Calculated properties

Task: estimate the r2SCAN+rVV10 result for hydroxylated β-Ga2O3(010), with 5.8 terminal OH and 5.8 bridging OH per nm², after adsorbing 4.4 HF per nm² (1.37 nm² cell) (remark: from a provisional projection).
Answer: baseline mean ICOHP per surviving Ga–O back bond, prior to modification, surface Ga that goes on to bond 1 added F -4.88 eV and mean ICOHP of the intact Ga–O back bonds after modification, for surface Ga bonded to 1 added F -4.68 eV

Q: What does transition-state theory on r2SCAN+rVV10 give for the reaction MoOCl4 → MoOCl3* + Cl* at a full inhibitor layer of pyridine (bound by pyridine → C5H4N* + ½ H2; 4.6 per nm²), less one molecule per cell, on bare (110) face of molybdenum (10 Pa gas pressure, 1.54 nm² cell) (remark: not checked against measurements; from a constrained structure, not a true saddle; the inhibitors move aside, over an unknown barrier; with estimated vibrations)?
A: The log10(net TOF / s⁻¹) at 250 °C, without competing reactions is 4.2, the log10(net TOF / s⁻¹) at 400 °C, without competing reactions is 4.1 and the log10(net TOF / s⁻¹) at 550 °C, without competing reactions is 4.1.

Task: estimate the optB88-vdW//r2SCAN+rVV10 result for an inhibitor layer of (dimethylamino)trimethylsilane (bound by SiMe3(NMe2) → SiC5H14N* + ½ H2) on bare (111) face of copper (lateral cell area: 1.48 nm²) (remark: r2SCAN+rVV10 missed its lab check on layers' densities and losses; this layer may not form).
Answer: stepwise reaction energy per added molecule for a coverage increase from 0 to 0.7 molecules/nm² 0.15 eV, stepwise reaction energy per added molecule for a coverage increase from 0.7 to 1.3 molecules/nm² 0.21 eV and stepwise reaction energy per added molecule for a coverage increase from 1.3 to 2 molecules/nm² 0.04 eV

Task: estimate the DFT-r2SCAN result for a Ga atom (bonded to 4 O; 3.32 Å from the defect) at interstitial H (charge -1; as H on metal; nearest metals Zn at 1.7 Å, In at 1.8 Å, Zn at 2.6 Å, Ga at 3.2 Å and Zn at 3.2 Å) in amorphous multicomponent oxide with In, Ga and Zn cations in a mole ratio of 1:1:4 (remark: such values missed their lab check; a learned potential made the glass; usually not the lowest form at this charge; the sign means little, as η is near 1).
Answer: ⁷¹Ga quadrupole coupling C_Q (eQV_zz/h) -13.7 MHz and electric field gradient asymmetry parameter 0.97

Q: What does r2SCAN + transition-state theory with r2SCAN vibrations give for a v_Al center in Al3Ru2 [I4/mmm, No. 139] (remark: this method missed its lab check on diffusion in compounds; a lower path may exist; uses lower magnetic states in which it wasn't relaxed)?
A: The log10 of the defect diffusion coefficient along the c axis in cm²/s at 300 °C is -19.7.

Q: What does rev-vdW-DF2 give for a layer of adsorbed C2H5C5H4 on a Rh(211) slab (simulation cell of 1.07 nm² in the surface plane)?
A: The φ (coverage 3.7 nm⁻²) is 3.60 eV and the average net Bader charge on each adsorbate at 3.7 nm^-2 is -0.27 e.

Task: estimate the TASK on r2SCAN+rVV10 geometries result for a shorted capacitor of polar (Pca21) Hf0.5Zr0.5O2 (111) between Ru(0001) electrodes (6 cation planes thick, ordered alloy, at -2% biaxial strain, hcp Ru strained to fit the film, abrupt single-domain model, polarization counted from cubic fluorite) (remark: the same calculation in HSE06 missed its lab check).
Answer: electron SBH at the interface on the tail side of the polarization vector 2.17 eV, electron SBH at the interface on the head side of the polarization vector 2.43 eV, hole Schottky barrier height with polarization pointing away from the interface 3.21 eV and Schottky barrier for holes Φ_Bp (P toward the contact) 2.96 eV

Q: What does LC-ωPBE-D3(BJ)/SMD//B3LYP-D4 with no outer waters give for the aqueous conversion of [WO2(C3H3O4)(OH)(H2O)] (distorted octahedral, singlet, ligand bound by 2 carboxyl O, protonated at carboxyl O) to [WO(C3H3O4)(OH)3(H2O)] (octahedral, singlet, ligand bound by 1 carboxyl O, protonated at carboxyl O) (balanced by liquid water; ligand, in any protonation state: malonate) (remark: not checked against measurements)?
A: The standard free energy change ΔG° at 25 °C is 12.5 kJ mol⁻¹.